{"formula": "Sc4TeSe5", "sg": "C2, #5", "case": "ε_[100] = +2.4%, uniaxial", "xc": "DFT-HSE06", "V/N [Å³/atom]": 25.5}
{"formula": "spinel CdCr2Se4", "sg": "Fd-3m", "xc": "BLYP", "magnetic moment per atom [μ_B/atom]": 0.86, "lab value": "saturation moment per atom = 0.854 μB (spinel)"}
{"formula": "CsK3S2", "sg": "Ibam, #72", "xc": "DFT-HSE06", "relative energy vs. P-4m2 ordering [meV/atom]": -9.881}
{"formula": "Sc2Cd", "sg": "I4/mmm, #139", "xc": "LAK", "DOS near EF (about ±0.2 eV) [states/eV per atom]": 1.325, "Fermi-surface average of vF [10⁵ m/s]": 2.731}